| Compound | Symmetry | System | Theory | Result | experiment |
|---|---|---|---|---|---|
| chalcopyrite AgGaTe₂ | - | In at the Ga position (In_Ga), 1/8 substitution | hybrid DFT (HSE06) | calculated widest gap near the Fermi level 1.158 eV; calculated gap between filled and empty levels 1.158 eV | undoped AgGaTe2 (chalcopyrite, I-42d): band gap 1.32 eV (direct) |
| K2Te5 | C2/m | neutral Te vacancy (4-fold site), 28-atom cell | DFT (r2SCAN) | calculated widest gap near the Fermi level 0.473 eV; calculated gap between filled and empty levels 0.000 eV | - |
| InAl2BN4 | P-42m | neutral Al vacancy, 64-atom cell | hybrid DFT (HSE06) | calculated widest gap near the Fermi level 1.322 eV; calculated gap between filled and empty levels 0.392 eV; net spin moment of the cell 3 μB; largest spin moment on one atom 0.433 μB | - |
| cubic IrPTe | #198 | neutral Ir monovacancy (V_Ir), supercell of 24 atoms | DFT (r2SCAN) | calculated widest gap near the Fermi level 0.426 eV; calculated gap between filled and empty levels 0.000 eV | - |